Within DFT-PBEsol, a (010) film of barium strontium gallium silicide (BaSr2Ga2Si2) (~12 Å thick, indexed on the ordered crystal's axes, outermost Ba replaced by Ca) is found to have a DOS near EF (about ±0.2 eV) of 0.536 states/eV per atom.